Crystal	Space group	System	Method	Remark	Solute–vacancy binding energy (positive = attractive) [eV]
TaB2	P6/mmm, #191	vacancy-mediated sodium diffusion, on the Ta sublattice, in a pair with one Ta vacancy	PBEsol on r2SCAN geometries	not checked against measurements; a structure wasn't relaxed in its final electronic state	-0.01